Computed values

When Y2VO5 (space group C2/c) is calculated with r2SCAN+U, the Li intercalation capacity is 85 mAh/g.